{"formula": "(110) monoclinic Cd2Mn3O8 surface", "sg": "C2/m, monoclinic", "case": "thickness t = 10.0 Å", "xc": "GGA-PBEsol", "remark": "not the ground state", "electron affinity [eV]": 4.85}
{"formula": "Ra2GeO4", "sg": "I4/mmm", "case": "(100) surface, 10.1 Å film", "xc": "HSE06", "calculated smallest direct gap [eV]": 2.559}
{"formula": "orthorhombic NbMoB2", "sg": "Amm2, orthorhombic", "case": "vanadium replacing Nb, 1 of 7 replaced", "xc": "LDA", "density of states within about 0.4 eV of the Fermi level [states/eV per atom]": 0.395}
{"formula": "orthorhombic YMoN3", "sg": "Ama2, orthorhombic", "xc": "GGA-PBEsol", "energy of formation [eV per atom]": -0.98}
{"formula": "tetragonal Al2BAs3", "sg": "I-4m2, tetragonal", "case": "neutral vacant B site, pure-element reservoirs, 30-atom supercell", "xc": "optPBE-vdW", "remark": "doubtful: it includes the strain energy of another functional's geometry", "defect formation energy [eV]": 1.01}
{"formula": "(110) tetragonal Mg4ZnSn3 surface", "sg": "P4/mmm, tetragonal", "case": "thickness t = 6.8 Å", "xc": "r2SCAN+D3(BJ)-ATM", "work function [eV]": 3.93}
{"formula": "tetragonal NiRh3Ag2Cu6", "sg": "I4mm, tetragonal", "xc": "GGA-PBEsol", "volume [Å³ per atom]": 12.8}
{"formula": "trigonal Hf6PdAs2", "sg": "P31m, trigonal", "case": "neutral vacant As site, 27 atoms per supercell", "xc": "HSE06", "density of states within about 0.4 eV of the Fermi level [states/eV per atom]": 0.556}
{"formula": "zircon-type HfSiO4", "case": "Na replacing Hf, 25% Na doping", "xc": "AM05", "net spin moment of the cell [μB]": 2.992, "largest spin moment on one atom [μB]": 0.383}
{"formula": "Ca2Pd4InSn", "case": "(10-10) film, about 8 Å thick", "xc": "GGA-PBEsol", "work function [eV]": 3.56}
{"formula": "monoclinic Ag2SnTe3", "sg": "Cc, monoclinic", "xc": "HSE06", "calculated widest gap near the Fermi level [eV]": 0.431, "calculated gap between filled and empty levels [eV]": 0.431, "measured": "Ag2SnTe3 (phase not stated): band gap = 0.08 eV (thermal gap, transport)"}
{"formula": "SrNbIr", "sg": "P4/nmm", "xc": "r2SCAN+D3(BJ)", "energy of formation [eV per atom]": -0.35}
{"formula": "(110) monoclinic Ga4SiO8 surface", "sg": "C2/m, monoclinic", "case": "thickness t = 8.5 Å", "xc": "TM", "remark": "doubtful: it includes the strain energy of another functional's geometry", "surface energy [J/m²]": 1.38}
{"formula": "rhombohedral Y4Zn3Sn", "sg": "R-3m, rhombohedral", "xc": "PET-OMAD-S (machine-learned potential)", "energy of formation [eV per atom]": -0.48}
{"formula": "VTaC2", "case": "(100) film, about 13 Å thick, with W for the outermost V", "xc": "GGA-PBEsol", "density of states within about 0.2 eV of the Fermi level [states/eV per atom]": 0.464}
{"formula": "Hf2RuSi2", "sg": "C2/m", "xc": "optPBE-vdW", "density of states within about 0.2 eV of the Fermi level [states/eV per atom]": 0.439}
{"formula": "Ga5As4Sb", "sg": "I-4", "case": "(100) surface, 13.6 Å film", "xc": "r²SCAN", "electron affinity [eV]": 3.64}
{"formula": "Co2PtNi", "sg": "I4/mmm", "case": "(100) surface, 5.4 Å film", "xc": "GGA-PBEsol", "net moment [μB per atom]": 1.25}
{"formula": "(111) cubic Mg6Bi2N surface", "sg": "Fm-3m, cubic", "case": "thickness t = 20.8 Å", "xc": "HSE06", "remark": "doubtful: it includes the strain energy of another functional's geometry", "surface energy [J/m²]": 0.48}
{"formula": "orthorhombic ordered Cd0.5Zn0.5O", "sg": "Pna2_1, orthorhombic", "xc": "vdW-DF-cx", "remark": "doubtful: it includes the strain energy of another functional's geometry", "energy of formation [eV per atom]": -1.34}
{"formula": "TaSe2", "sg": "P-6m2", "case": "Pt substituting for Ta (site 1 of 3), 1 in 16", "xc": "optB88-vdW", "remark": "doubtful: it includes the strain energy of another functional's geometry", "substitution energy [eV]": 1.85}
{"formula": "Fe4Si3Ge5", "sg": "C2", "xc": "GGA-PBEsol", "shear modulus (Hill average) [GPa]": 66.32, "Young's modulus (Hill average) [GPa]": 171.5, "highest zone-centre vibration of the computed cell [cm⁻¹]": 459.3, "energy of mixing from FeGe2 and FeSi2 in the P42/mnm structure [meV/atom]": 14.36, "Poisson's ratio (Hill average)": 0.293, "longitudinal speed of sound in a polycrystal [km/s]": 6.155}
{"formula": "L21 NbRu2Al", "case": "Zr replacing Nb, 1 of 8 replaced", "xc": "HSE06", "density of states within about 0.4 eV of the Fermi level [states/eV per atom]": 0.175}
{"formula": "alpha-MnMoO4", "xc": "r2SCAN+rVV10", "remark": "not the ground state", "energy of formation [eV per atom]": -2.16, "measured": "formation enthalpy = -290.7 kcal/mol (298 K)"}
{"formula": "(010) orthorhombic ScIn2N3 surface", "sg": "Immm, orthorhombic", "case": "thickness t = 11.6 Å", "xc": "HSE06", "mean distance to the nearest neighbour [Å]": 2.264, "distance between the film's outermost nuclei [Å]": 9.249, "shortest distance between two atoms [Å]": 2.183}
{"formula": "tetragonal K2MgCl2I2", "sg": "I4/mmm, tetragonal", "case": "S replacing Cl, 1 of 10 replaced", "xc": "SevenNet-l3i5 (machine-learned potential)", "substitution energy [eV]": 1.93}
{"formula": "rhombohedral Sc4RhCo2Zn", "sg": "R-3m, rhombohedral", "xc": "r²SCAN", "energy of formation [eV per atom]": -0.52}
{"formula": "(010) monoclinic Zr2Ti3Ge4 surface", "sg": "P2_1/c, monoclinic", "case": "thickness t = 6.9 Å", "xc": "HSE06", "work function [eV]": 3.21}
{"formula": "monoclinic In8TeS2Se5", "sg": "Pm, monoclinic", "xc": "HSE06+D3", "mean spacing of the layers [Å]": 8.605}
{"formula": "La2AgSi", "case": "(010)-cut slab, ~9 Å thick, indexed on the ordered crystal's axes, outermost Ag replaced by Au", "xc": "LDA", "calculated band gap [eV]": 0.00}
{"formula": "NbMo2", "sg": "I4/mmm", "case": "(110) surface, 9.0 Å film", "xc": "GGA-PBEsol", "work function [eV]": 4.50}
{"formula": "monoclinic ZrTiNi4Te6", "sg": "Pm, monoclinic", "xc": "LDA", "density of states within about 0.4 eV of the Fermi level [states/eV per atom]": 0.806}